First-principles data

1. TS for the homogeneous vapor-phase exchange of ligands that converts SiF₂(CH₂CH₃)₂ and Zn(C₂H₅)₂ into SiF(CH₂CH₃)₃ and Zn(C₂H₅)F, singlet path: ωB97X-D3(BJ) r(Zn–F) for the bond being formed 2.27 Å, forming-bond Zn-F Mayer BO 0.16
2. gas-phase formation of Rh(C₂H₅)F₅ and Zn(C₂H₅)F from RhF₆ and Zn(C₂H₅)₂ via ligand exchange: ωB97X-D3(BJ) d(Zn–F) of the new bond in the second product 1.76 Å, Mayer bond order (MBO) of the newly formed Zn–F bond in the second product 0.79, net charge on Zn in the second product from Hirshfeld population analysis 0.56 e